First-principles data

RPA+rSE@PBEsol//r²SCAN+rVV10 run on acetic acid adsorbed on dried amorphous SiO2, with strained, exposed Si and 1.4 free OH per nm², molecular adsorbate, areal density 0.69 nm⁻² (remark: the same calculation in CCSD(T)-corrected RPA+rSE missed its lab check; one small patch, and a learned potential made the glass; the surface is metastable, as it has a lower form; at best metastable, as a reacted form is lower in r2SCAN+rVV10) finished: E_ads (negative for stable adsorption) = -1.45 eV
rev-vdW-DF2//r²SCAN+rVV10 run on GaCl3 adsorbate on a fluorinated m-HfO2(-111) slab, 18.3 F atoms/nm², molecular adsorbate, areal density 0.76 nm⁻² (remark: not checked against measurements; counts from the monomer, though the vapour can be largely dimers; the surface is metastable, as it has a lower form; a bond of the surface opens) finished: E_ads (negative for stable adsorption) = -0.67 eV
HSE06-D3//r²SCAN+rVV10 run on BF3 adsorbed on Si(100)-(2×1), with one OH and one H on each dimer, and every OH on the same side of the row, coverage 0.85 per nm², intact (remark: not checked against measurements) finished: E_ads (negative for stable adsorption) = -0.85 eV
RPA+rSE@PBEsol//r²SCAN+rVV10 run on HF adsorbed on fluorinated α-Al2O3(0001), with 15.3 bridging F per nm², coverage 0.73 per nm², intact (remark: not checked against measurements) finished: E_ads (negative for stable adsorption) = -0.13 eV